Simulation summary

formula & symmetry & theory & computed band gap [eV] \\
\hline
PdCu2SiSe4 & I-42m & r²SCAN & 0.00 \\